Task: estimate the HSE06+D3(BJ) result for the tantalum sulfide TaS2 (P42/mnm, No. 136).
Answer: formation enthalpy -1.08 eV per atom
Experimentally, TaS2 (phase not stated) has a formation enthalpy of -354 kJ/mol (298.15 K).

Task: estimate the GFN1-xTB (tight binding) result for the indium gallium aluminum arsenide InGa2Al3As6 (P3m1, No. 156) (-1.6% uniaxial strain along [11-20]).
Answer: V/N 22.3 Å^3/atom